Simulation summary

## Sn(SeO<sub>3</sub>)<sub>2</sub> (No. 14)
r²SCAN+rVV10 results
mean atomic volume: 14.6 Å³ per atom

## ilmenite-type CaSnO<sub>3</sub> (01-12)/InN (10-10) heterointerface, fit 2
r²SCAN+rVV10 with HSE06 band edges results
valence-band offset (film minus the substrate): -1.51 eV
conduction-band offset (film minus the substrate): 2.61 eV

## SnS<sub>2</sub> (0001) with an YH<sub>2</sub> (111) overlayer
r²SCAN+rVV10 results
closest atomic contact across the interface: 2.80 Å
interface dipole: -2.61 eV

## F-43m AgI(111)B on R-3c Al2O3(0001)
r²SCAN+rVV10 results
interface separation energy: 0.640 J/m2
closest atomic contact across the interface: 2.40 Å
interface dipole: -0.352 eV

## Ta5Ga2Si (I4/mcm)
r2SCAN results
E<sub>form</sub>: -0.43 eV atom⁻¹

## Pt<sub>2</sub>B (0001) with a Pb (100) overlayer
r²SCAN+rVV10 results
interface separation energy: 2.57 J/m2
closest atomic contact across the interface: 2.78 Å
contact potential difference V<sub>CPD</sub>: -1.60 eV

## C2/c SrGa4O7(100) on C2/m Ga2O3(100)
r²SCAN+rVV10 results
interface separation energy: 1.46 J/m2
closest atomic contact across the interface: 1.94 Å
interface dipole: 1.25 eV

## RbTmO<sub>2</sub> (0001) with a Cr<sub>2</sub>AlC (0001) overlayer, fit 3
r²SCAN+rVV10 results
remark: this method failed a lab check: work of separation
interface separation energy: 0.416 J/m2

## 4H-SiC–a-Si<sub>0.6</sub>Sc<sub>0.4</sub>O<sub>1.8</sub> interface
dielectric-dependent PBE0 results
remark: a learned potential made the glass
theoretical E<sub>g</sub>,ins: 7.85 eV

## Fm-3m Au(111) on P21/c ZnAs2(100)
r²SCAN+rVV10 results
remark: this method failed a lab check: work of separation
interface separation energy: 1.15 J/m2

## trigonal Si<sub>3</sub>N<sub>4</sub> (10-10) with an InSb (110) overlayer
r²SCAN+rVV10 results
interface separation energy: 1.39 J/m2
closest atomic contact across the interface: 2.08 Å
interface dipole: -0.158 eV

## Sn (101)/1L antimonene junction
r²SCAN+rVV10 results
work per unit area to rigidly separate the interface: 0.456 J/m2
interfacial separation d<sub>int</sub>: 2.84 Å
contact work function: 4.28 eV
vacuum level shift on adding the 2D layer: -0.0754 eV

## SrMg<sub>2</sub>N<sub>2</sub> (10-11) with a VN (100) overlayer
r²SCAN+rVV10 results
remark: this method failed a lab check: work of separation
interface separation energy: 1.12 J/m2

## I4/mmm Ba2HfS4(001) on P63/mmc MoSe2(0001)
r²SCAN+rVV10 with HSE06 band edges results
valence-band offset (film minus the substrate): 0.533 eV
conduction-band offset (film minus the substrate): 0.754 eV

## Cd<sub>2</sub>Ge<sub>2</sub>As<sub>3</sub>N (No. 5)
r2SCAN results
mean atomic volume: 21.6 Å³ per atom

## CaPtO<sub>3</sub> (011) with an IrO<sub>2</sub> (110) overlayer
r²SCAN+rVV10 results
remark: this method failed a lab check: work of separation
interface separation energy: 2.34 J/m2